Crystal & Symmetry & Theory & Theoretical E_gap [eV] \\
\hline
CuAg2Te2S6 & C2/m, no. 12 & HSE & 0.00 \\